Simulation summary

r2SCAN+rVV10 run on amorphous Si4O5N2, reaction Si-N + H2 → Si-H + H-N of one molecule with one Si-N bond, at one 1.84 Å bond picked for a low transition state and for a low product, with the attacked Si bonded to 3 O and 1 N, and the leaving N to 3 Si at angles of 110° and 142° to the bond (remark: this method missed its lab check on reaction energies; a learned potential made the glass) finished: reaction energy ΔE referenced to the isolated molecule and the bare glass, negative if favorable = -1.49 eV
optB88-vdW//rev-vdW-DF2 run on *HCO → *CH + *O over Ir(100) (remark: not checked against measurements) finished: surface reaction energy ΔE, each adsorbate in its own cell = -0.23 eV
RPBE//rev-vdW-DF2 run on reaction Ir(cyclo[CCHCHCHCH])* → Ir* + cyclo[CCHCHCHCH]* on Si-terminated IrSi(011) (axes b < a < c) precovered with 15.3 Si per nm², 1.57 nm² of surface per periodic cell (remark: this method puts whole depositions too far uphill; an adsorbed state may be short-lived; the surface itself rearranges; the layer is metastable) finished: surface reaction energy ΔE, each adsorbate in its own cell = -0.41 eV
optB88-vdW//rev-vdW-DF2 run on elementary step HCOOH* → COOH* + H* on N(CH3)2-covered Mo(110) with 4.5 preadsorbed N(CH3)2 per nm², 1.12 nm² of surface per periodic cell (remark: not checked against measurements; the layer rearranges into a higher form than its reference, and a lower one may exist) finished: surface reaction energy ΔE, each adsorbate in its own cell = -0.61 eV